NiPt (R-3m) / LDA (VWN) (remark: doubtful: it includes the strain energy of another functional's geometry) / energy difference ΔE with respect to the P2 phase 11.60 meV per atom
SnGe (P63mc) / GFN1-xTB (tight binding) / energy difference ΔE with respect to the P2 phase 143.3 meV per atom